DFT results

compound  functional  remark  result
cementite-type Cr3C(011) on tetragonal Ba4As2O(001)  r²SCAN+rVV10  this method failed a lab check: work of separation  work of separation 1.80 J m-2
face-centered cubic Ag(111) on hexagonal Pt2Si3(0001)  r²SCAN+rVV10  -  work of separation 2.12 J m-2; shortest distance across the interface 2.61 Å; CPD 0.00790 eV